{"compound": "C5SiN8", "space_group": "#82", "method": "PET-OMat-S (machine-learned potential)", "shear modulus (Hill average) [GPa]": 117.0, "Young's modulus (Hill average) [GPa]": 286.9, "elastic constant C11 [GPa]": 219.6, "elastic constant C12 [GPa]": 113.6, "elastic constant C13 [GPa]": 122.6, "elastic constant C33 [GPa]": 522.3}
{"compound": "Ti2NbTa3C6", "space_group": "#6", "method": "SevenNet-l3i5 (machine-learned potential)", "shear modulus (Hill average) [GPa]": 174.4, "Young's modulus (Hill average) [GPa]": 437.0}
{"compound": "HgSnGeO", "space_group": "R3m", "method": "SevenNet-l3i5 (machine-learned potential)", "shear modulus (Hill average) [GPa]": 11.28, "Young's modulus (Hill average) [GPa]": 31.11, "elastic constant C11 [GPa]": 55.05, "elastic constant C12 [GPa]": 32.46, "elastic constant C13 [GPa]": 37.18, "elastic constant C33 [GPa]": 67.99}
{"compound": "Au2In3Bi", "space_group": "R3m", "method": "PET-OMAD-S (machine-learned potential)", "shear modulus (Hill average) [GPa]": 11.43, "Young's modulus (Hill average) [GPa]": 32.41, "elastic constant C11 [GPa]": 79.75, "elastic constant C12 [GPa]": 57.89, "elastic constant C13 [GPa]": 58.30, "elastic constant C33 [GPa]": 79.83}
{"compound": "HgMgSeTe", "space_group": "#160", "method": "MACE-MPA-0 (machine-learned potential)", "shear modulus (Hill average) [GPa]": 13.74, "Young's modulus (Hill average) [GPa]": 36.71, "elastic constant C11 [GPa]": 61.63, "elastic constant C12 [GPa]": 28.23, "elastic constant C13 [GPa]": 23.06, "elastic constant C33 [GPa]": 62.97}
{"compound": "infinite-layer CuCaO2", "method": "PET-OMat-S (machine-learned potential)", "shear modulus (Hill average) [GPa]": 63.57, "Young's modulus (Hill average) [GPa]": 163.0, "elastic constant C11 [GPa]": 284.0, "elastic constant C12 [GPa]": 154.1, "elastic constant C13 [GPa]": 34.24, "elastic constant C33 [GPa]": 182.0}
{"compound": "CoPtPd", "space_group": "P3m1", "method": "PET-OMat-S (machine-learned potential)", "shear modulus (Hill average) [GPa]": 78.79, "Young's modulus (Hill average) [GPa]": 207.2, "elastic constant C11 [GPa]": 324.8, "elastic constant C12 [GPa]": 139.1, "elastic constant C13 [GPa]": 109.5, "elastic constant C33 [GPa]": 317.8}
{"compound": "HfCoNiSi2", "space_group": "I-4m2", "method": "PET-OMat-S (machine-learned potential)", "shear modulus (Hill average) [GPa]": 81.41, "Young's modulus (Hill average) [GPa]": 212.0, "elastic constant C11 [GPa]": 252.9, "elastic constant C12 [GPa]": 124.1, "elastic constant C13 [GPa]": 145.8, "elastic constant C33 [GPa]": 276.1}